Calculated properties

Within r²SCAN, Ca2ZrO4 in Pbam is found to have a G of 74 GPa and a Young's modulus (Y) of 187 GPa.
Within r2SCAN+rVV10, RhSiTe in No. 14 is found to have a G of 81 GPa and a Young's modulus (Y) of 201 GPa.
Within r²SCAN, a (001) slab of Co4GeP3 in No. 11 (remark: on (001), next to Co, Ge and P) is found to have a r²SCAN co-adsorption energy of adjacent H2 fragments of -0.33 eV.
A (101) slab of NOTi4 in No. 109 was studied in r²SCAN, where its E_surf equals 1.93 J/m^2.
Within r2SCAN+U, LiNi4O8 in No. 12 is found to have a density of 4.64 g/cc and an energy relative to competing phases of 82 meV/atom.
Within r²SCAN, the (01-11) surface of CsSc2SnTe2 in P-3m1 (another cut) is found to have an E_surf of 0.36 J/m^2.
A (01-15) slab of lanthanum monoxide (LaO) in No. 164 was studied in r2SCAN+rVV10, where its work function equals 2.56 eV.
Within r²SCAN, a (150) slab of Cu2SiSr in No. 63 is found to have an E_surf of 0.85 J/m^2.
Within r²SCAN, a (100) slab of GaIr4Sc5 in No. 83 is found to have an E_surf of 1.79 J/m^2.
Ba3Cl2In2O5 in No. 139 was studied in r²SCAN, where its formation energy from the elements equals -2.52 eV atom⁻¹.
α-hafnium was studied in r²SCAN, where its formation energy from the elements equals 0.00 eV atom⁻¹.
A (110) slab of alluaudite-type CdIn2NaO12P3 was studied in HSE06, as a correction to r2SCAN+rVV10, where its ionization potential from the HSE06 hybrid functional equals 8.36 eV and its depth of the HSE06 conduction band minimum below the vacuum level equals 3.19 eV.
Within r2SCAN+rVV10, silicon monoselenide (SiSe) in No. 14 is found to have a G of 19 GPa and a Young's modulus (Y) of 46 GPa.
Ni3In2Se in R-3m was studied in r²SCAN, where its G equals 21 GPa and its Young's modulus (Y) equals 55 GPa.
Within r2SCAN+rVV10, with faces that a learned potential relaxed and DFT didn't, Bi2CuHf2 in No. 139 is found to have an energy of formation of a 5 nm nanocrystal based on surface slabs optimised with an ML potential instead of DFT of -0.002 eV atom⁻¹.
CrO6Te in No. 4 was studied in r2SCAN+rVV10, where its formation energy from the elements equals -1.32 eV atom⁻¹.